Calculated properties

Q: What does PBE+D3 give for Ga2PSb (space group P3m1) (+2% biaxial strain in the (0001) plane)?
A: The density of states within about 0.2 eV of the Fermi level is 0.062 states/eV per atom.

Q: What does r2SCAN give for NbZrO4 (space group P-4m2) (-1.2% biaxial strain parallel to (001))?
A: The density of states within about 0.2 eV of the Fermi level is 0.645 states/eV per atom.

Q: What does r2SCAN give for barium iron niobate (Ba2FeNbO6) (space group Amm2) (+1.6% biaxial strain parallel to (001))?
A: The density of states within about 0.2 eV of the Fermi level is 0.136 states/eV per atom, the spin polarisation near the Fermi level is -66.39 % and the largest spin moment on one atom is 3.982 μB.

Task: estimate the SCAN result for AuSn8Sb (space group C222) (-2.4% biaxial strain in the (001) plane) (remark: doubtful: the k-mesh, or the interpolation on it, may be too coarse).
Answer: density of states within about 0.2 eV of the Fermi level 0.464 states/eV per atom

Task: estimate the r2SCAN result for CoNi2Cu3Sn2 (space group Pm) (+3% strain along the [100] axis, no transverse cell relaxation).
Answer: density of states within about 0.2 eV of the Fermi level 0.589 states/eV per atom, energy relative to the unstrained cell 6.818 meV/atom and uniaxial stress, positive in tension 5.560 GPa

Q: What does PBEsol give for CdFeO2 (space group P4/mmm)?
A: The density of states within about 0.2 eV of the Fermi level is 0.508 states/eV per atom, the mean Fermi velocity is 3.565 10⁵ m/s, the spin polarisation near the Fermi level is -63.53 % and the largest spin moment on one atom is 2.890 μB.

Q: What does PBEsol give for NbZrCN (space group R3m) (at the lattice parameters of HfZrCN)?
A: The density of states within about 0.2 eV of the Fermi level is 0.349 states/eV per atom and the mean Fermi velocity is 6.432 10⁵ m/s.

Task: estimate the r2SCAN+rVV10 result for SnSi2Ge3 (space group P3m1) (+2% biaxial strain in the (0001) plane).
Answer: density of states within about 0.2 eV of the Fermi level 0.024 states/eV per atom

Q: What does PBE give for PbCdS2 (space group P4/mmm) (pressure: 3 GPa)?
A: The density of states within about 0.2 eV of the Fermi level is 0.138 states/eV per atom.

Q: What does PBE give for YbScSi2 (space group Amm2) (+1.5% biaxial strain parallel to (100)) (remark: doubtful)?
A: The density of states within about 0.2 eV of the Fermi level is 0.583 states/eV per atom, the mean Fermi velocity is 3.460 10⁵ m/s and the energy relative to the unstrained cell is 4.281 meV/atom.

Task: estimate the revTPSS result for WGeSi (space group I4mm).
Answer: density of states within about 0.2 eV of the Fermi level 0.154 states/eV per atom and mean Fermi velocity 4.935 10⁵ m/s

Q: What does RPBE give for ZrTiSi2 (space group Pmn21) (+1% biaxial strain parallel to (001))?
A: The density of states within about 0.2 eV of the Fermi level is 0.299 states/eV per atom.

Q: What does PBEsol give for MoGe (space group P213) (+2% biaxial strain parallel to (001))?
A: The density of states within about 0.2 eV of the Fermi level is 0.763 states/eV per atom, the energy relative to the unstrained cell is 14.99 meV/atom and the mean in-plane stress, positive in tension is 7.509 GPa.

Task: estimate the WC result for Zr3Ag3Hg2 (space group Pmm2).
Answer: density of states within about 0.2 eV of the Fermi level 0.621 states/eV per atom

Task: estimate the PBE result for rock-salt TiN (space group Fm-3m) (+2% biaxial strain in the (001) plane).
Answer: density of states within about 0.2 eV of the Fermi level 0.426 states/eV per atom, mean Fermi velocity 6.992 10⁵ m/s, energy relative to the unstrained cell 14.23 meV/atom and mean in-plane stress, positive in tension 11.19 GPa

Q: What does WC give for Nb6CoCu (space group Pm-3) (on the lattice of Mo6CoCu) (remark: doubtful: the average over energy may be far from the value at the Fermi level itself, and can even change the other way)?
A: The density of states within about 0.2 eV of the Fermi level is 0.896 states/eV per atom.

Q: What does PBEsol give for Cu2SSe (space group P-6m2) (pressure: 4 GPa)?
A: The density of states within about 0.2 eV of the Fermi level is 0.638 states/eV per atom and the mean Fermi velocity is 4.924 10⁵ m/s.

Q: What does PBEsol give for RuCoSi2 (space group P4/mmm)?
A: The density of states within about 0.2 eV of the Fermi level is 0.457 states/eV per atom and the mean Fermi velocity is 3.888 10⁵ m/s.

Q: What does PW91 give for TaW2MoN4 (space group P3m1)?
A: The density of states within about 0.2 eV of the Fermi level is 0.706 states/eV per atom.

Task: estimate the PBE result for hafnium diselenide (HfSe2) (space group Fm-3m).
Answer: density of states within about 0.2 eV of the Fermi level 0.290 states/eV per atom and mean Fermi velocity 5.242 10⁵ m/s

Task: estimate the GFN1-xTB (tight binding) result for Si7C (space group P-43m) (+3% uniaxial deformation along [001]).
Answer: density of states within about 0.2 eV of the Fermi level 0.152 states/eV per atom, energy relative to the unstrained cell 5.475 meV/atom and uniaxial stress, positive in tension 3.056 GPa

Q: What does PBE give for LuYOsMg (space group F-43m)?
A: The density of states within about 0.2 eV of the Fermi level is 0.618 states/eV per atom and the mean Fermi velocity is 4.406 10⁵ m/s.

Q: What does r2SCAN give for Nb3Ir (space group Pm-3n) (remark: doubtful: the k-mesh, or the interpolation on it, may be too coarse)?
A: The density of states within about 0.2 eV of the Fermi level is 0.569 states/eV per atom.

Task: estimate the PBEsol result for RuAgCu (space group Imm2) (at 3 GPa).
Answer: density of states within about 0.2 eV of the Fermi level 1.139 states/eV per atom and mean Fermi velocity 3.365 10⁵ m/s

Q: What does PBEsol give for Cd2SbCl (space group R3m)?
A: The density of states within about 0.2 eV of the Fermi level is 0.194 states/eV per atom and the mean Fermi velocity is 3.724 10⁵ m/s.

Q: What does PW91 give for CaZn2Ga2 (space group P4/nmm)?
A: The density of states within about 0.2 eV of the Fermi level is 0.330 states/eV per atom.

Task: estimate the LAK result for Ti4AlSi3 (space group Pm) (under biaxial strain of -2.4% in the (010) plane, other dimensions fixed).
Answer: density of states within about 0.2 eV of the Fermi level 0.479 states/eV per atom

Task: estimate the PBEsol result for hcp magnesium (space group P63/mmc).
Answer: density of states within about 0.2 eV of the Fermi level 0.411 states/eV per atom and mean Fermi velocity 9.907 10⁵ m/s

Task: estimate the LDA result for TiCuW2 (space group R3m).
Answer: density of states within about 0.2 eV of the Fermi level 1.061 states/eV per atom

Task: estimate the LAK result for Fe2PtPdNi2 (space group P2/m).
Answer: density of states within about 0.2 eV of the Fermi level 0.686 states/eV per atom, spin polarisation near the Fermi level -57.27 % and largest spin moment on one atom 3.222 μB

Task: estimate the PBEsol result for L12 LaSn3 (space group Pm-3m) (+0.75% uniaxial strain along [001]) (remark: doubtful).
Answer: density of states within about 0.2 eV of the Fermi level 0.593 states/eV per atom

Q: What does PBEsol give for LaYCu2Sb4 (space group P4mm) (-2.4% biaxial strain parallel to (110))?
A: The density of states within about 0.2 eV of the Fermi level is 0.306 states/eV per atom and the mean in-plane stress, positive in tension is -3.941 GPa.